NbMo2Pt (Ama2) by PET-MAD-S 1.6 (machine-learned potential) → formation energy -0.2 eV per atom
ordered PbGe$_{0.5}$Sn$_{0.5}$ (P3m1, no. 156) by DFT (PBEsol) → formation energy 0.3 eV per atom
MoAgNi2 (I-4m2) by MACE-MPA-0 (machine-learned potential) → formation energy 0.3 eV per atom
RhFe$_2$Mo (I4/mmm, no. 139) by DFT (r2SCAN) (remark: doubtful) → formation energy 0.1 eV per atom
CdTlIr$_4$Sr$_4$Si$_2$ (I4mm, no. 107) by hybrid DFT (HSE06) → formation energy -0.5 eV per atom
Al$_3$In$_4$N$_7$ (R3m, no. 160) by optB86b-vdW (remark: doubtful: it includes the strain energy of another functional's geometry) → formation energy -0.6 eV per atom
Cd$_6$S$_2$SeTe$_3$ (P3m1, no. 156) by r²SCAN+D3(BJ) → formation energy -0.6 eV per atom
AgEuTeF (P4/nmm, no. 129) by DFT (PBEsol) → formation energy -1.9 eV per atom
Mg$_6$TeS$_4$Se (Cm, no. 8) by AM05 (remark: doubtful: it includes the strain energy of another functional's geometry) → formation energy -1.2 eV per atom
MgSc2HfO6 (R-3) by r²SCAN+D3(BJ)-ATM → formation energy -3.6 eV per atom
Mg4Mn4Si3Ge (I4mm) by SCAN (remark: not the ground state; doubtful: it includes the strain energy of another functional's geometry) → formation energy -0.2 eV per atom
AgPt$_6$Mg (Fm$\bar{3}$m, no. 225) by PET-OMAD-S (machine-learned potential) → formation energy -0.3 eV per atom
BiNi$_4$Mn$_4$Sb$_3$ (P$\bar{4}$3m, no. 215) by PET-OMat-S (machine-learned potential) → formation energy -0.1 eV per atom
SnCdK$_2$S$_4$ (I$\bar{4}$, no. 82) by PET-OMat-S+D3(BJ) (machine-learned potential) → formation energy -1.0 eV per atom
aluminum thiophosphate (I$\bar{4}$, no. 82) by r²SCAN+D3(BJ) → formation energy -0.8 eV per atom
chalcopyrite zinc silicon arsenide by PET-OMAD-S (machine-learned potential) → formation energy -0.2 eV per atom; vs measured: formation enthalpy -92.9 kJ/mol
GaRhBr$_6$ (C2, no. 5) by DFT (LDA) (remark: doubtful: it includes the strain energy of another functional's geometry) → formation energy -0.9 eV per atom
Ga$_3$InSe$_4$Te$_2$ (Cm, no. 8) by PET-MAD-S 1.6+D3(BJ) (machine-learned potential) → formation energy -0.6 eV per atom
PdMoZr$_4$ (P4/mmm, no. 123) by DFT (PBEsol) → formation energy -0.2 eV per atom
Zn$_2$LaMg$_2$ (I4/mmm, no. 139) by TM → formation energy -0.2 eV per atom
Ca2Ag3Sn (R-3m) by DFT (PBEsol) → formation energy -0.4 eV per atom
AlGa$_5$Sb$_6$ (P31m, no. 157) by hybrid DFT (HSE06) (remark: doubtful: it includes the strain energy of another functional's geometry) → formation energy -0.2 eV per atom
WHfS$_2$Te$_2$ (P3m1, no. 156) by optPBE-vdW → formation energy -0.7 eV per atom
Mo$_2$Ti$_3$Ge$_3$C$_8$ (P3m1, no. 156) by SCAN (remark: doubtful: it includes the strain energy of another functional's geometry) → formation energy 0.3 eV per atom